r2SCAN run on vacancy-compensated Ba-doped Hf0.5Zr0.5O2 (monoclinic, P21/c) with 3.12% Ba on cation sites and 1.56% vacancies on O sites, unstressed, disorder represented by a single Zr16Hf15BaO63 quasirandom cell (remark: not checked against measurements) finished: energy relative to the polar o-phase (Pca2_1) = -38.6 meV per formula unit
HSE06 on r2SCAN+rVV10 geometries run on Sn-doped tetragonal ZrO2 (P42/nmc) with 6.25% of the cation sites substituted, unstressed, disorder represented by a single Zr30Sn2O64 quasirandom cell (remark: the same calculation in r2SCAN+rVV10 missed its lab check) finished: energy relative to the polar o-phase (Pca2_1) = 28.1 meV per formula unit
HSE06 on r2SCAN+rVV10 geometries run on Hf0.5Zr0.5O2:Ge (3.12 cat%) in the monoclinic P21/c phase, unstressed, disorder represented by a single Zr16Hf15GeO64 quasirandom cell (remark: not checked against measurements) finished: energy relative to the polar o-phase (Pca2_1) = -63.0 meV per formula unit
HSE06 on r2SCAN+rVV10 geometries run on non-polar orthorhombic (Pbcn) HfO2 with Er on 6.25% of the cation sites and compensating vacancies on 1.56% of the O sites, stress-free, one quasi-random Hf30Er2O63 cell (remark: not checked against measurements) finished: energy relative to the polar o-phase (Pca2_1) = 29.9 meV per formula unit
r2SCAN run on tetragonal P42/nmc HfO2 with In and Ta substituting 12.5% and 12.5% of the cations, respectively, unstressed, disorder represented by a single Hf24In4Ta4O64 quasirandom cell (remark: the same calculation in r2SCAN+rVV10 missed its lab check; the tetragonal cell is distorted, and is tetragonal only on average) finished: energy relative to the polar o-phase (Pca2_1) = 54.4 meV per formula unit
r2SCAN+rVV10 run on tetragonal P42/nmc ZrO2 with Ga and Ta substituting 12.5% and 12.5% of the cations, respectively, unstressed, disorder represented by a single Zr24Ga4Ta4O64 quasirandom cell (remark: this method missed its lab check) finished: energy relative to the polar o-phase (Pca2_1) = -20.2 meV per formula unit
r2SCAN+rVV10 run on antipolar orthorhombic (Pbca) HfO2 with Si on 3.12% of the cation sites and uncompensated vacancies on 1.56% of the O sites, stress-free, one quasi-random Hf31SiO63 cell (remark: not checked against measurements) finished: energy relative to the polar o-phase (Pca2_1) = -10.6 meV per formula unit
HSE06 on r2SCAN+rVV10 geometries run on zirconium-doped HfO2 in the monoclinic P21/c structure (25% of cation sites, layer-by-layer filling of adjoining cation planes perpendicular to the ferroelectric phase's a axis), unstrained Hf24Zr8O64 supercell (remark: not checked against measurements) finished: energy relative to the polar o-phase (Pca2_1) = -67.4 meV per formula unit
PBEsol run on Pbcn-phase HfO2 with B substituting 12.5% of the cations, compensated by O vacancies at 3.12% of O sites, unstressed, disorder represented by a single Hf28B4O62 quasirandom cell (remark: not checked against measurements) finished: energy relative to the polar o-phase (Pca2_1) = 92.0 meV per formula unit
r2SCAN run on non-polar orthorhombic Hf0.5Zr0.5O2 (space group Pbcn) doped with 12.5 cat.% Ti, unstressed, disorder represented by a single Hf14Zr14Ti4O64 quasirandom cell (remark: not checked against measurements) finished: energy relative to the polar o-phase (Pca2_1) = 5.4 meV per formula unit
LDA run on tetragonal P42/nmc HfO2 with Lu and Nb substituting 3.12% and 3.12% of the cations, respectively, unstressed, disorder represented by a single Hf30LuNbO64 quasirandom cell (remark: the same calculation in r2SCAN+rVV10 missed its lab check) finished: energy relative to the polar o-phase (Pca2_1) = 60.9 meV per formula unit
HSE06 on r2SCAN+rVV10 geometries run on antipolar o-ZrO2 (Pbca) containing 3.12% Gd and 3.12% Ga on a cation basis plus compensating V_O on 1.56% of the O sublattice, unstressed, disorder represented by a single Zr30GdGaO63 quasirandom cell (remark: not checked against measurements) finished: energy relative to the polar o-phase (Pca2_1) = -5.6 meV per formula unit
r2SCAN run on vacancy-compensated Be-doped Hf0.5Zr0.5O2 (monoclinic, P21/c) with 3.12% Be on cation sites and 1.56% vacancies on O sites, unstressed, disorder represented by a single Zr16Hf15BeO63 quasirandom cell (remark: not checked against measurements) finished: energy relative to the polar o-phase (Pca2_1) = -55.1 meV per formula unit
LDA run on P21/c-phase ZrO2 with 12.5% of cation sites Gd, 6.25% of cation sites Si and 3.12% of O sites vacant to compensate charge, unstressed, disorder represented by a single Zr26Gd4Si2O62 quasirandom cell (remark: not checked against measurements; the polar phase is strongly distorted) finished: energy relative to the polar o-phase (Pca2_1) = 10.5 meV per formula unit
PBEsol run on non-polar Pbcn phase of Hf0.5Zr0.5O2 with 12.5% of the cations replaced by Lu and 12.5% by Ta, unstressed, disorder represented by a single Hf12Zr12Lu4Ta4O64 quasirandom cell (remark: not checked against measurements) finished: energy relative to the polar o-phase (Pca2_1) = 60.2 meV per formula unit
LDA run on P21/c-phase Hf0.5Zr0.5O2 with 6.25% of cation sites Y, 3.12% of cation sites Ce and 1.56% of O sites vacant to compensate charge, unstressed, disorder represented by a single Zr15Hf14Y2CeO63 quasirandom cell (remark: not checked against measurements) finished: energy relative to the polar o-phase (Pca2_1) = -23.1 meV per formula unit
HSE06 on r2SCAN+rVV10 geometries run on HfO2:Ti (3.12 cat%) in the monoclinic P21/c phase, unstressed, disorder represented by a single Hf31TiO64 quasirandom cell (remark: not checked against measurements) finished: energy relative to the polar o-phase (Pca2_1) = -71.3 meV per formula unit
r2SCAN+rVV10 run on tetragonal (P42/nmc) Hf0.5Zr0.5O2 with Ba on 6.25% of the cation sites and compensating vacancies on 3.12% of the O sites, stress-free, one quasi-random Hf15Zr15Ba2O62 cell (remark: this method missed its lab check; the tetragonal cell is distorted, and is tetragonal only on average) finished: energy relative to the polar o-phase (Pca2_1) = -3.2 meV per formula unit
HSE06 on r2SCAN+rVV10 geometries run on orthorhombic antipolar ZrO2 (space group No. 61, Pbca) containing indium on 6.25% and tantalum on 6.25% of its cation sites, unstressed, disorder represented by a single Zr28In2Ta2O64 quasirandom cell (remark: not checked against measurements) finished: energy relative to the polar o-phase (Pca2_1) = -5.2 meV per formula unit
LDA run on tetragonal (P42/nmc) ZrO2 with Ca on 3.12% of the cation sites, compensating vacancies on 1.56% of the O sites and uncompensated vacancies on 1.56% of the O sites, stress-free, one quasi-random Zr31CaO62 cell (remark: the same calculation in r2SCAN+rVV10 missed its lab check) finished: energy relative to the polar o-phase (Pca2_1) = -6.4 meV per formula unit
r2SCAN run on tetragonal (P42/nmc) Hf0.5Zr0.5O2 with Ta on 3.12% of the cation sites and N on 1.56% of the anion sites, stress-free, one quasi-random Zr16Hf15TaO63N cell (remark: the same calculation in r2SCAN+rVV10 missed its lab check) finished: energy relative to the polar o-phase (Pca2_1) = 54.6 meV per formula unit
LDA run on monoclinic (P21/c) HfO2 with Fe on 12.5% of the cation sites and compensating vacancies on 3.12% of the O sites, stress-free, one quasi-random Hf28Fe4O62 cell (remark: not checked against measurements) finished: energy relative to the polar o-phase (Pca2_1) = -47.3 meV per formula unit
HSE06 on r2SCAN+rVV10 geometries run on vacancy-compensated Bi-doped ZrO2 (monoclinic, P21/c) with 6.25% Bi on cation sites and 1.56% vacancies on O sites, unstressed, disorder represented by a single Zr30Bi2O63 quasirandom cell (remark: not checked against measurements) finished: energy relative to the polar o-phase (Pca2_1) = -41.1 meV per formula unit
r2SCAN run on non-polar orthorhombic (Pbcn) HfO2 with Sc on 6.25% of the cation sites and Nb on 6.25% of the cation sites, stress-free, one quasi-random Hf28Sc2Nb2O64 cell (remark: not checked against measurements) finished: energy relative to the polar o-phase (Pca2_1) = 11.9 meV per formula unit